Calculated properties

Calculations on Se on the O site in HZO (P-1) (ordered alloy, Wyckoff position 2i with 1 Hf, 2 Zr and 1 O neighbors at an average distance of 2.20 Å) with r²SCAN yield a selenium Bader net charge at a total defect charge of +6 of 1.95 e, a selenium Bader net charge at a total defect charge of +4 of 0.88 e, a selenium Bader net charge at a total defect charge of +2 of -0.12 e and a selenium Bader net charge at a total defect charge of 0 of -1.03 e.